DFT results

Task: estimate the transition-state theory on optB88-vdW//r2SCAN+rVV10 (no better than guessing on published processes) result for the initial uptake of tricarbonyl(cycloheptatriene)molybdenum after the inhibitor (dimethylamino)trimethylsilane (100 Pa; a full layer wherever it stays) on bare W(110) versus amorphous Si₃N₄ with 4.3 NH₂ and 4.3 NH per nm² (precursor partial pressure 10 Pa) (remark: r2SCAN+rVV10 missed its lab check on sticking probabilities; first steps on ideal surfaces, not a film's selectivity; one patch of a glass that a learned potential made; the slab has a lower form; this approach missed its lab check on selectivity; uptake on W(110) is rough).
Answer: log10 of the ratio of the uptake rate on W(110) to that on Si₃N₄ at 150 °C -4.4, log10 of the ratio of the uptake rate on W(110) to that on Si₃N₄ at 250 °C -4.1 and log10 of the ratio of the uptake rate on W(110) to that on Si₃N₄ at 350 °C -3.9